Formula, Space group, Case, Theory, Remark, Shortest Ti–N bond length at peak stress among bonds present in the unstrained crystal [angstrom], Maximum Ti–N bond length at peak stress (bonds as defined in the unstrained crystal) [angstrom]
cubic TiN (titanium nitride), Fm-3m, "under a constant hydrostatic pressure of 4 GPa, in tension along [111], other stresses relaxed, stress and strain counted from the hydrostatic state", r²SCAN, past the first instability in r2SCAN, 2.39, 2.39